DFT results

SrIrGe3 in I4mm
functional: DFT-r2SCAN
ρ: 8.162 g cm⁻³
⟨dNN⟩: 2.608 Å
a-axis length: 4.478 Å
length of lattice vector c: 10.10 Å
mean distance between the iridium site and the 5 closest atoms: 2.459 Å

ordered Ti0.75Hf0.25Zn in P4/mmm, No. 123
functional: DFT-r2SCAN
ρ: 7.661 g cm⁻³
⟨dNN⟩: 2.720 Å
a-axis length: 3.165 Å
length of lattice vector c: 12.62 Å
mean distance between the titanium site and the 8 closest atoms: 2.706 Å

CsCl-type KH in Pm-3m
functional: DFT-PBEsol
average electronic part of the relative permittivity: 3.236
direction-averaged n(0): 1.799
birefringence Δn (ne − no): 0.000
experiment: KH (cubic, Fm-3m): refractive index 1.453 (at 589 nm)

Ca2SeH2 in P-3m1, No. 164
functional: DFT-r2SCAN
heat of formation: -1.28 eV atom⁻¹